Mn3CoNi2 (space group P4/mmm) / r2SCAN / magnetic moment per atom: 2.33 μB/atom
BeZn2P2 (space group I41/amd) / r2SCAN / magnetic moment per atom: 0.00 μB/atom
In3ZrSn3O12 (space group R3) / r2SCAN / magnetic moment per atom: 0.00 μB/atom
ZnGa6GeP8 (space group P-42m) / r2SCAN / magnetic moment per atom: 0.00 μB/atom
BaCuSi2BS7 (space group P31) / r2SCAN / magnetic moment per atom: 0.00 μB/atom
Li4TeO5 (space group I4/m) / r2SCAN / magnetic moment per atom: 0.00 μB/atom
double perovskite Ca2MgTeO6 / PBEsol / magnetic moment per atom: 0.00 μB/atom
tetragonal GeO2 / r2SCAN / magnetic moment per atom: 0.00 μB/atom
Ca2Mg2Hf3ZrO12 (space group P41) / r2SCAN / magnetic moment per atom: 0.00 μB/atom
Ni4Be2Zn (space group I4mm) / PBEsol / magnetic moment per atom: 0.00 μB/atom
Hf2ReAl (space group Fm-3m) / r2SCAN / magnetic moment per atom: 0.00 μB/atom
Ti4Ta9V5Ge6C12 (space group Cm) / r2SCAN / magnetic moment per atom: 0.00 μB/atom
CsY4Ni3C9 (space group Pmn21) / r2SCAN / magnetic moment per atom: 0.00 μB/atom
ordered NiGe0.25Si0.75 (space group P21/m) / r2SCAN / magnetic moment per atom: 0.00 μB/atom